DFT results

Experiment gives unstrained BP (F-43m) a band gap of 2.0 eV (298 K). With LDA, we obtain for boron phosphide [#194] (under biaxial strain of +1.5% in the (0001) plane, other dimensions fixed) a calculated E_gap of 0.63 eV.

Calculations on Na2CaSe2 [#164] with revM06 yield a calculated E_gap of 4.73 eV.

Calculations on In3GaNAs3 [R3m] (at 4 GPa) with HSE06 yield a calculated E_gap of 0.00 eV.

With M06-SX, we obtain for CrInTe4 [P2/m] (-4.5% uniaxial strain along [010]) a calculated E_gap of 0.00 eV.

With r2SCAN+SOC, we obtain for Hf6CN2 [#162] (under biaxial strain of -1.5% in the (10-10) plane, other dimensions fixed) a calculated E_gap of 0.00 eV.

Calculations on CaZrN2 [R-3m] with GW (G₀W₀@HSE06) yield a calculated E_gap of 1.46 eV.

With DSH, we obtain for ordered LiHf0.5Zr1.5N3 [#8] a calculated E_gap of 3.08 eV.

Calculations on tantalum disulfide [#136] with HISS+SOC yield a calculated E_gap of 0.00 eV.

Calculations on Al5GaInP7 [#160] (under biaxial strain of +2% in the (0001) plane, other dimensions fixed) with LDA yield a calculated E_gap of 1.16 eV.

Calculations on Ba3Ga2O6 [I4/mmm] (at 10 GPa) with WC yield a calculated E_gap of 1.04 eV.

With HISS, we obtain for NiY5Se4 [#87] a calculated E_gap of 0.00 eV.

Calculations on MoHf2As6 [#21] with PBEsol yield a calculated E_gap of 0.00 eV.

With vdW-DF2, we obtain for RuZr3Si3 [#12] a calculated E_gap of 0.00 eV.

With HSE06, we obtain for LuInSe2 [R3m] (on the lattice of ScInSe2) a calculated E_gap of 0.63 eV.

Calculations on La2AsPO8 [#82] (-1% strain applied along the [100] axis) with HSE06 yield a calculated E_gap of 6.48 eV.

With HSE06, we obtain for Zn5HgSTe3Se2 [#6] a calculated E_gap of 1.24 eV.